Simulation summary

We ran hybrid DFT (HSE06) on Li_Al-Sc_Al in wurtzite aluminum nitride (P63mc) (charge 0, spin 1, about Cs symmetry, nucleus: Al with 4 N at 1.87 to 1.91 Å, 1.91 Å from the atom with the most spin, mean of 2 alike) and found that its aluminum-27 nuclear quadrupole coupling eQV_zz/h is 5.88 MHz, its electric field gradient asymmetry parameter is 0.15, its N↑ − N↓ in the atom's Voronoi cell is 0.002 electrons, its site-projected net spin of s character (PAW sphere) is -0.003 electrons, its p-projected spin magnetization within the atom's PAW sphere is -0.003 electrons and its Nd↑ − Nd↓ in the atom's PAW sphere is 0.005 electrons.